Computed values

Formula & System & Theory & Remark & Result \\
\hline
amorphous form of InGaZnO₄ & O atom (of those within 4 Å) whose 1s level changes most at an O vacancy (charge +2) & LAK with a full core hole on r2SCAN geometries & such values missed their lab check; a learned potential made the glass; some sites include a lasting rearrangement of the glass & scatter (1σ) of the shift of the centroid of the O K-edge absorption (over 64 sites) 0.28 eV; shift of the centroid of the O K-edge absorption (relative to the same atom without the defect, mean over the 3 sites where it's bonded to 2 Ga and 2 Zn) -0.08 eV; shift of the centroid of the O K-edge absorption (relative to the same atom without the defect, mean over the 4 sites where it's bonded to 2 In and 1 Ga) -0.23 eV; shift of the centroid of the O K-edge absorption (relative to the same atom without the defect, mean over the 9 sites where it's bonded to 2 In, 1 Ga and 1 Zn) -0.02 eV; shift of the centroid of the O K-edge absorption (relative to the same atom without the defect, mean over the 6 sites where it's bonded to 3 In and 1 Ga) -0.31 eV; shift of the centroid of the O K-edge absorption (relative to the same atom without the defect, mean over the 4 sites where it's bonded to 3 In and 1 Zn) -0.09 eV \\
OH-terminated amorphous SiO₂ (4.1 OH nm⁻²) & band of the symmetric C-H stretch of CH3 bonded to O (2 modes per cell) at the reacting site after the step O-H* + SiPh(OMe)3 → O-SiPh(OMe)2* + MeOH, 1.5 nm² cell & r2SCAN+rVV10 & one small patch, and a learned potential made the glass; the product may have lower forms & mean length of the stretching bonds 1.094 Å; Cartesian force constant between the bond's two atoms (along the bond) 29.7 eV/Å² \\